Computed values

With DFT-r2SCAN, we obtain for InLaS3 in Pnma an electron effective mass me* along the b direction of 0.36 m₀, an electron effective mass along a of 0.91 m₀ and an electron effective mass along the c axis of 0.92 m₀.
With DFT-r2SCAN, we obtain for NiRh5Ga6 in C2/m a CIE L* of 73, a CIELAB a* of 1, a CIE 1976 b* coordinate of -1 and a chroma C* of 2.
Calculations on Zn2Ir2V in Cmmm with DFT-r2SCAN yield a V spin moment magnitude (with SOC) of 0.59 Bohr magnetons.
Calculations on Pt2EuSi2 in I4/mmm with DFT-r2SCAN yield a number of 5d electrons per europium atom in filled states of 1.9, a DOS-weighted average of E − EF over occupied Eu 5d states of -3.69 eV, a number of 4f electrons per europium atom in filled states of 6.7, a DOS-weighted average of E − EF over occupied Eu 4f states of -0.42 eV, a number of 5d electrons per platinum atom in filled states of 9.0 and a DOS-weighted average of E − EF over occupied Pt 5d states of -4.21 eV.